First-principles data

Compound, Space group, System, Functional, Remark, Result
BiGaS3, Ama2, -, r²SCAN and r²SCAN+rVV10, signs depend on the cell's orientation, electronic contribution to the electro-optic coefficient r23 -1.83 pm/V; electronic contribution to the electro-optic coefficient r42 -1.39 pm/V; electronic contribution to the electro-optic coefficient r51 -0.97 pm/V; electronic contribution to the electro-optic coefficient r33 0.68 pm/V; electronic contribution to the electro-optic coefficient r13 -0.89 pm/V
Na2Mg(SeO4)2·2H2O, P-1, electrons, r²SCAN+SOC, -, thermoelectric power (TEP) at 600 K with doping of 1e+18 per cubic centimetre -507 μV/K; thermoelectric power (TEP) at 600 K with doping of 1e+19 per cubic centimetre -311 μV/K; thermoelectric power (TEP) at 600 K with doping of 1e+20 per cubic centimetre -134 μV/K
K6IBr5, C2/m, -, r²SCAN+rVV10, -, c_v at 298 K 0.386 J/(g K)
Ba2MnTeO6, Fm-3m, -, r²SCAN+U and HSE06, -, static ε_r 16.7